Sr₂LaO₃ (Immm, no. 71) / r2SCAN meta-GGA / volume 17 Å³/atom